Formula  System  Theory  Remark  Segregation energy from a substitutional site in bulk TiSi2 (negative if bound) (most stable site) [eV]
TiSi2 (Strukturbericht C54), (113) twin boundary, B on Si site  one solute atom per 0.72 nm², with a the shortest axis and c the longest  RPBE  not checked against measurements; the solute relaxes over 1 Å off that site  -1.58